Simulation summary

Crystal & System & Theory & Remark & Result \\
\hline
W(110)-(2×1)-O (0.5 ML, threefold hollow sites) & reaction MoCl5 → MoCl4* + Cl* at a full inhibitor layer of butanethiol (bound by BuSH → C4H9S* + ½ H2; 5.3 per nm²), less one molecule per cell,, surface cell area 1.70 nm² & r2SCAN+rVV10 & an unconfirmed saddle; the reference layer relaxed to a lower form & reacting Mo-Cl distance at the transition state 2.51 Å; reacting Cl-W distance at the transition state 3.23 Å \\
amorphous Si3N4 with 4.3 F and 4.3 NH per nm² & reaction F* + Hf(NEtMe)4 → NEtMe* + HfF(NEtMe)3 (Hf(NEtMe)4 = tetrakis(ethylmethylamido)hafnium), 1.16 nm² cell & optB88-vdW//r2SCAN+rVV10 & not checked against measurements; its edge-sharing tetrahedra may be unusually reactive; one patch of a glass that a learned potential made; the slab has a lower form & reaction energy (from the separated reactants to the adsorbed products) -1.71 eV; reaction energy (from the separated reactants to the separated products) -0.53 eV; desorption energy of the gaseous product 1.18 eV \\
bare Ru(0001) & reaction [C2H5O]* + Ru(PhEt)(Et-chd) → [C2H5O]Ru(PhEt)* + Et-chd (Ru(PhEt)(Et-chd) = (1-ethyl-1,4-cyclohexadiene)(ethylbenzene)ruthenium) at a full inhibitor layer of ethanol (bound by EtOH → C2H5O* + ½ H2; 5.7 per nm²), less one molecule per cell,, 1.57 nm² cell, gas at 10 Pa & transition-state theory on optB88-vdW//r2SCAN+rVV10 & not checked against measurements; a spectator ligand has slipped on or left its metal; from a constrained structure, not a true saddle; the true top may be higher; with estimated vibrations & log10 of the net rate per site in s⁻¹, ignoring competing reactions (350 °C) -19.3 \\
H/O/TiN(111) with a full O layer on the next-layer N sites and an H:O ratio of 1:3, H sitting on O & reaction O-H* + Ru(C6H6)(chd) → O-Ru(chd)(C6H6·H)* (Ru(C6H6)(chd) = (benzene)(1,3-cyclohexadiene)ruthenium), 0.93 nm² supercell, gas pressure 10 Pa & transition-state theory on optB88-vdW//r2SCAN+rVV10 & r2SCAN+rVV10 missed its lab check on sticking probabilities; the product can fall back, so it assumes a further step that takes 1 s; with estimated vibrations & log10 of the net rate per site in s⁻¹, ignoring competing reactions (150 °C) -21.5; log10 of the net rate per site in s⁻¹, ignoring competing reactions (250 °C) -20.2; log10 of the net rate per site in s⁻¹, ignoring competing reactions (350 °C) -19.3; log10 of the net rate per site in s⁻¹, ignoring competing reactions (450 °C) -18.6 \\
pristine Cu(111) & reaction HfCp(NMe2)3 → Hf(C5H5)(NMe2)2* + NMe2* (HfCp(NMe2)3 = (cyclopentadienyl)tris(dimethylamido)hafnium) at a full inhibitor layer of butyltrihydroxysilane (bound by Si(nBu)(OH)3 → SiC4H11O3* + ½ H2; 5.4 per nm²), less one molecule per cell,, surface cell area 1.48 nm² & r2SCAN+rVV10 & not checked against measurements; a surface atom is drawn up, over an unknown barrier; from a constrained structure, not a true saddle; the inhibitors move aside, over an unknown barrier; the reference layer relaxed to a lower form & transition-state energy (relative to the separated reactants) 3.84 eV; activation barrier (from the adsorbed state) 4.43 eV; shift of the transition-state energy by the inhibitor (inhibited less uninhibited surface, each at its best site) 4.61 eV \\
amorphous SiO2 with 4.1 OH per nm², carrying the product of O-H* + Ru(cymene)(chd) → O-Ru(cymene)(chd·H)* & reaction Ru(cymene)(chd·H)* + H2 → RuH(cymene)* + chd·H2, 1.45 nm² cell, gas at 10 Pa & transition-state theory on optB88-vdW//r2SCAN+rVV10 & not checked against measurements; a higher saddle may lie on the way; a lower path may exist; a structure isn't fully relaxed; one patch of a glass that a learned potential made; the precursor's own reaction is doubtful; the slab has a lower form; with estimated vibrations & log10 of the rate constant of the reaction from the adsorbed state in s⁻¹ (250 °C) -3.9 \\
Cu2O(100) with 5.6 bridging OH per nm² (a model of copper's native oxide), carrying the product of Ru(C6H6)(chd) → C12H13Ru* + H* (by C-H scission, and then H2O leaves to the gas, taking the surface's OH with it) & reaction Ru(chd)(C6H5)* + H2 → Ru(C6H5)(H2)* + chd (with the co-reactant's H-H bond parted), surface cell area 1.43 nm² & r2SCAN+rVV10 & the precursor's own reaction is doubtful & length of the new Ru-H bond in the product 1.60 Å \\
OH-covered wurtzite CoO(0001) (5.7 bridging OH/nm²) as a model for the native oxide on Co & reaction O-H* + Ru(cymene)(chd) → O-Ru(cymene)(chd·H)* (Ru(cymene)(chd) = (1,3-cyclohexadiene)(p-cymene)ruthenium), surface cell area 1.40 nm² & HSE06-D3(BJ)//r2SCAN+rVV10 & not checked against measurements & reaction energy (from the separated reactants to the adsorbed products) -0.54 eV \\